Calculated properties

When a Ga atom (bonded to 4 O; 3.08 Å from the defect) at an O vacancy (charge +2; the missing O was bonded to 2 In and 1 Zn; nearest metals Zn at 2.0 Å, In at 2.0 Å, In at 2.6 Å, Ga at 3.1 Å and Ga at 3.2 Å) in melt-quenched amorphous InGaZnO$_{4}$ (quench rate 270 K/ps) is calculated with r2SCAN meta-GGA (remark: such values missed their lab check; a learned potential made the glass), the NQCC C_Q for Ga-71 is 17.3 MHz and the asymmetry η$_{Q}$ of the quadrupole coupling tensor is 0.55.